compound; system; theory; remark; O 1s core-electron binding energy (CEBE) from the adsorbate-free substrate's vacuum level on a scale anchored to one measured line [eV]; oxygen 1s core-electron binding energy shift (ΔCEBE) from the same level in the substrate [eV]; initial-state contribution to the O 1s core-level shift relative to the substrate peak [eV]; final-state relaxation term in BE(O 1s) − BE(substrate O 1s) [eV]
α-cristobalite SiO2(101) surface with 4.9 single silanol groups per nm²; "surface O atom (bonded to H and Si, and to Hf of the adsorbate; donating an H bond to O; 0.1 Å below the adsorbate-free surface's top heavy atom) beside the adsorbed product of the step O-HfI3* + H2O → O-HfI2(OH)* + HI (earlier: HfI4 binds at O-H and loses I as HI), adsorption density 0.61 nm⁻²"; r2SCAN ΔSCF on r2SCAN+rVV10 geometries; "its lab check passed, but had no case like this; the product may have lower forms"; 539.38; 1.40; 1.41; -0.01